First-principles data

NbTaP2 (Imm2, No. 44), ordered, space group Imm2, 50% unlike pairs | DFT-r2SCAN | energy relative to the Imm2 ordering with 33% unlike pairs: -0.609 meV per atom